r2SCAN+U gives MgCoF4 (space group I-42m) a first-neighbor distance r(Mg–F) of 1.97 Å and a first-neighbor distance r(Co–F) of 2.02 Å. r2SCAN predicts that CaNbGe (space group P4/nmm) has an avg. Bader charge (Ca) of 1.34 e, an avg. Bader charge (Nb) of 0.44 e and an avg. Bader charge (Ge) of -1.78 e. r2SCAN gives Sn2PtNi (space group P-3m1, no. 164) an elastic constant C11 of 180 GPa, an elastic constant C12 of 115 GPa, an elastic constant C13 of 91.2 GPa, an elastic constant C33 of 254 GPa, an elastic constant C44 of 76.4 GPa and an elastic constant C14 of 8.1 GPa. r2SCAN gives FeY3Ca (space group Pm-3m, no. 221) a calcium 3d density of states at the Fermi energy per eV per calcium atom of 0.48, an yttrium 4d density of states at the Fermi energy per eV per yttrium atom of 0.84 and an iron 3d density of states at the Fermi energy per eV per iron atom of 0.27. r2SCAN gives CrSbS2 (space group R-3m) an avg. Bader vol. (Cr) of 9.4 Å3, an avg. Bader vol. (Sb) of 29.1 Å3 and an avg. Bader vol. (S) of 22.8 Å3. r2SCAN predicts that YbNa2P2O7 (space group P-1, no. 2) has a n(O 2p) per atom summed over filled states of 4.7 and an occupied O 2p band center relative to the valence band maximum of -7.81 eV. r2SCAN+rVV10 predicts that FrK2Ag3As2 (space group R-3m) has an electron effective mass for density of states calculations of 0.26 m0, an effective density of states in the conduction band at 300 K of 3.4e+18 cm⁻³, a spacing of the two lowest CBs of 0.86 eV, a hole effective mass of 0.59 m0, a mdh* of 1.2 m0 and an effective density of states in the valence band at 300 K of 3.1e+19 cm⁻³. r2SCAN predicts that Au4Ag2CaGe (space group R-3m, no. 166) has an interband ε2 at 3 eV of 6.9 and an interband ε2 at 5 eV of 4.6.